DFT results

LaSn2Ge2 in P-3m1; LAK; electronic density of states near the Fermi level (within about 0.2 eV) 0.513 states/eV per atom
TlSr₂AsCl₂ in P6̄m2; r²SCAN; cell volume per atom 32 Å3/atom
EuCdSTe in R3m; HSE06; largest atomic spin magnetic moment 6.872 μ_B
Zr₂Mo₂C₃Si in P6₃mc, -1% uniaxial strain along [0001]; r²SCAN; average strain perpendicular to the loading direction 0.298 %
TaNbO5 in P21/m, -0.8% biaxial strain in the (001) plane; PBE; longest Nb bond length in the first coordination shell 2.240 Å; lattice strain Δd/d_0 of the (001) planes 0.682 %
CuCrS₂ in R3m, +3% biaxial strain in the (0001) plane; r²SCAN; magnetic moment 0.8 Bohr magnetons per atom
YGaAl₂O₆ in R32; PBEsol; cell volume per atom 10 Å3/atom
InCu2GaO4 in P-3m1; PBEsol; G_VRH 43.65 GPa; isotropic Young's modulus in the Voigt–Reuss–Hill (VRH) scheme 119.1 GPa; elastic stiffness c11 188.5 GPa; elastic stiffness c12 86.54 GPa; elastic stiffness c13 111.2 GPa